Calculated properties

Crystal & Case & Functional & Surface energy per unit area [J/m^2] \\
\hline
uzonite (As₄S₅) & (1 0 1)-oriented surface & r²SCAN+rVV10 & 0.2 \\